[VASP (r²SCAN)] GaAs doped with silicon to a concentration of 8×10¹⁵ cm⁻³ at a strain of +0.35% (remark: the next with an even envelope): spacing to the next energy level = 14.2 meV